Computed values

## Sc6OsTe2 (P-62m), bromine dopant on a tellurium site (Br_Te), 1 out of 6
DFT-r2SCAN results
cell parameter a: 7.715 Å
lattice parameter c: 3.863 Å
average nearest-neighbor distance at the 9-coordinate dopant site: 3.104 Å
ΔV_atom/V_atom: -0.422 %